r²SCAN + SOC gives holes in FeAs4 (C2/m, No. 12) (remark: The undoped crystal's own electrons and holes change the coefficient by 10 μV/K or more up to 10¹⁸ per cm³ at 300 K, up to 10¹⁹ at 600 K and up to 10²⁰ at 900 K, and the second set's often at heavier doping and lower temperature too. Those values hang on the gap, and on giving electrons and holes the same relaxation time. r2SCAN usually makes a gap too narrow. HSE06 gives these bands a gap of 0.66 eV) a Seebeck coefficient at 300 K (doping 1e+18 per cm³) of 419 μV/K, a Seebeck coefficient at 300 K (doping 1e+19 per cm³) of 243 μV/K, a Seebeck coefficient at 300 K (doping 1e+20 per cm³) of 77 μV/K and a Seebeck coefficient at 300 K (doping 1e+21 per cm³) of 36 μV/K.
HSE06 + SOC gives holes in Sn2Ru3Ta2 (R3m, No. 160) a Seebeck coefficient at 300 K (doping 1e+18 per cm³) of 467 μV/K, a Seebeck coefficient at 300 K (doping 1e+19 per cm³) of 280 μV/K, a Seebeck coefficient at 300 K (doping 1e+20 per cm³) of 157 μV/K and a Seebeck coefficient at 300 K (doping 1e+21 per cm³) of 47 μV/K.
r²SCAN + SOC gives electrons in NiMg2H4 (C2/c, No. 15) a Seebeck coefficient at 300 K (doping 1e+18 per cm³) of -562 μV/K, a Seebeck coefficient at 300 K (doping 1e+19 per cm³) of -365 μV/K, a Seebeck coefficient at 300 K (doping 1e+20 per cm³) of -176 μV/K and a Seebeck coefficient at 300 K (doping 1e+21 per cm³) of -53 μV/K.
HSE06 + SOC predicts that electrons in TiP2O6F2 (P-3m1) has a Seebeck coefficient at 300 K (doping 1e+18 per cm³) of -606 μV/K, a Seebeck coefficient at 300 K (doping 1e+19 per cm³) of -408 μV/K, a Seebeck coefficient at 300 K (doping 1e+20 per cm³) of -215 μV/K and a Seebeck coefficient at 300 K (doping 1e+21 per cm³) of -63 μV/K.
r²SCAN + SOC predicts that electrons in GaAl2P3O12 (C2, No. 5) has a Seebeck coefficient at 300 K (doping 1e+18 per cm³) of -428 μV/K, a Seebeck coefficient at 300 K (doping 1e+19 per cm³) of -235 μV/K and a Seebeck coefficient at 300 K (doping 1e+20 per cm³) of -81 μV/K.
r²SCAN + SOC gives holes in ScAl2F9 (P-3m1) a Seebeck coefficient at 300 K (doping 1e+18 per cm³) of 810 μV/K, a Seebeck coefficient at 300 K (doping 1e+19 per cm³) of 612 μV/K, a Seebeck coefficient at 300 K (doping 1e+20 per cm³) of 414 μV/K and a Seebeck coefficient at 300 K (doping 1e+21 per cm³) of 216 μV/K.
r²SCAN + SOC predicts that electrons in PtN2 (Pa-3) has a Seebeck coefficient at 300 K (doping 1e+18 per cm³) of -620 μV/K, a Seebeck coefficient at 300 K (doping 1e+19 per cm³) of -424 μV/K, a Seebeck coefficient at 300 K (doping 1e+20 per cm³) of -245 μV/K and a Seebeck coefficient at 300 K (doping 1e+21 per cm³) of -145 μV/K.
r²SCAN + SOC predicts that electrons in PdLuAs (P-62m, No. 189) (remark: The undoped crystal's own electrons and holes change the coefficient by 10 μV/K or more up to 10²⁰ per cm³ at 300 K, up to 10²¹ at 600 K and up to 10²¹ at 900 K, and the second set's often at heavier doping and lower temperature too. Those values hang on the overlap, and on giving electrons and holes the same relaxation time. r2SCAN can close a real gap. HSE06 gives these bands no gap) has a Seebeck coefficient at 300 K (doping 1e+18 per cm³) of -7 μV/K, a Seebeck coefficient at 300 K (doping 1e+19 per cm³) of -8 μV/K, a Seebeck coefficient at 300 K (doping 1e+20 per cm³) of -11 μV/K and a Seebeck coefficient at 300 K (doping 1e+21 per cm³) of -23 μV/K.
HSE06 + SOC predicts that electrons in CdGeN2 (I-42d, No. 122) has a Seebeck coefficient at 300 K (doping 1e+18 per cm³) of -272 μV/K, a Seebeck coefficient at 300 K (doping 1e+19 per cm³) of -106 μV/K and a Seebeck coefficient at 300 K (doping 1e+20 per cm³) of -28 μV/K.
HSE06 + SOC predicts that holes in GaSe2 (P1) has a Seebeck coefficient at 300 K (doping 1e+18 per cm³) of 585 μV/K, a Seebeck coefficient at 300 K (doping 1e+19 per cm³) of 387 μV/K, a Seebeck coefficient at 300 K (doping 1e+20 per cm³) of 196 μV/K and a Seebeck coefficient at 300 K (doping 1e+21 per cm³) of 59 μV/K.
r²SCAN + SOC gives electrons in CaSiTeO6 (P312, No. 149) a Seebeck coefficient at 300 K (doping 1e+18 per cm³) of -424 μV/K, a Seebeck coefficient at 300 K (doping 1e+19 per cm³) of -232 μV/K, a Seebeck coefficient at 300 K (doping 1e+20 per cm³) of -81 μV/K and a Seebeck coefficient at 300 K (doping 1e+21 per cm³) of -20 μV/K.
HSE06 + SOC predicts that electrons in Pt3Ge (I4/mcm, No. 140) has a Seebeck coefficient at 300 K (doping 1e+18 per cm³) of 50 μV/K, a Seebeck coefficient at 300 K (doping 1e+19 per cm³) of 48 μV/K, a Seebeck coefficient at 300 K (doping 1e+20 per cm³) of 27 μV/K and a Seebeck coefficient at 300 K (doping 1e+21 per cm³) of -25 μV/K.